Simulation summary

## bare tetragonal SrTiO3(001), SrO-ended, ordered monolayer of the amine C10H6F17N (R-NH2 → RNH2*, R = 1H,1H,2H,2H-perfluorodecyl), 1.65 molecules per nm², 1 per cell
rev-vdW-DF2 results
remark: this kind of calculation missed its lab check
molecular layer thickness, taken as the vertical distance from the uncoated surface's top atom to the layer's top atom, H not counted: 8.5 Å